intermetallic CrFeIr₆ in P4/mmm, No. 123; r²SCAN; ⟨V_Bader⟩(Cr): 8.7 Å3; ⟨V_Bader⟩(Fe): 9.1 Å3; ⟨V_Bader⟩(Ir): 15.4 Å3